Calculated properties

At the revTPSS level, ordered Zr0.5Hf0.5N (space group No. 123) (remark: doubtful: it includes the strain energy of another functional's geometry) shows a formation enthalpy of -1.86 eV per atom.